the gas-phase DEA channel Rh(CO)(NO) + e⁻ → Rh(NO)⁻ + CO was studied in ωB97M-V//ωB97X-D3(BJ) (remark: not checked against measurements), where its thermochemical threshold energy at 0 K equals 0.92 eV.

Within r2SCAN-D4//ωB97X-D3(BJ), the gas-phase dissociative ionization e⁻ + InMe3(PH3) → InMe2(PH3) + CH3⁺ + 2 e⁻ (remark: not checked against measurements) is found to have a thermochemical threshold energy at 0 K of 12.61 eV.

the gas-phase dissociative ionization e⁻ + In(allyl)Me → InMe⁺ + allyl + 2 e⁻ was studied in PBE0-D3(BJ)//ωB97X-D3(BJ) (remark: not checked against measurements), where its thermochemical threshold energy at 0 K equals 7.83 eV.

Within PBE0-D3(BJ)//ωB97X-D3(BJ), I-atom loss on electron ionization of gaseous CrI2 (products: CrI⁺ + I + 2 e⁻) (remark: not checked against measurements; includes a large, rough spin-orbit shift) is found to have a thermochemical threshold energy at 0 K of 10.37 eV.